DFT results

rVV10 gives C$_6$H$_8$O$_2$ [C2/c, #15] (under 2 GPa) a calculated band gap of 2.30 eV.
LDA+U predicts that PbAu2GeO4 [I222] has a calculated band gap of 0.90 eV.